{"compound": "CsZn₄P₂As", "space_group": "#123", "method": "DFT-HSE06", "ΘD (elastic) [K]": 259.4}
{"compound": "Ba10CaLa", "space_group": "I4/mmm", "method": "PET-MAD-S 1.6 (machine-learned potential)", "ΘD (elastic) [K]": 100.5}
{"compound": "HfCdGa2", "space_group": "P4/mmm", "method": "DFT-PBEsol", "ΘD (elastic) [K]": 287.8}
{"compound": "Li₃Y₆Al₂In", "space_group": "#71", "method": "DFT-PBEsol", "ΘD (elastic) [K]": 322.9}
{"compound": "Na₂SrSiO₄", "space_group": "#121", "method": "DFT-PBEsol", "ΘD (elastic) [K]": 366.4}
{"compound": "Mg2Pd2Ga", "space_group": "Immm", "method": "DFT-PBEsol", "ΘD (elastic) [K]": 301.8}
{"compound": "W₃Al₂Si₄", "space_group": "#5", "method": "DFT-PBEsol", "ΘD (elastic) [K]": 544.0}
{"compound": "Ti₂Rh₂BiAs", "space_group": "#115", "method": "DFT-HSE06", "ΘD (elastic) [K]": 321.1}
{"compound": "RuGe₂", "space_group": "#12", "method": "DFT-PBEsol", "ΘD (elastic) [K]": 445.7}
{"compound": "CdB₂GeO₆", "space_group": "#148", "method": "DFT (LDA)", "ΘD (elastic) [K]": 597.6}
{"compound": "TiPtPd₂", "space_group": "#123", "method": "DFT-HSE06", "ΘD (elastic) [K]": 390.6}
{"compound": "Mg₂RhAl₂In", "space_group": "#12", "method": "PET-MAD-S 1.6 (machine-learned potential)", "ΘD (elastic) [K]": 400.9}
{"compound": "W2MnCr3", "space_group": "Amm2", "method": "DFT-PBEsol", "ΘD (elastic) [K]": 443.2}
{"compound": "PtPd₂Ga", "space_group": "#123", "method": "DFT-HSE06", "ΘD (elastic) [K]": 275.5}
{"compound": "ordered Mg₀.₈₇₅Hg₀.₁₂₅O", "space_group": "#47", "method": "DFT-PBEsol", "ΘD (elastic) [K]": 624.6}
{"compound": "V₅Au", "space_group": "#65", "method": "DFT-PBEsol", "ΘD (elastic) [K]": 402.6}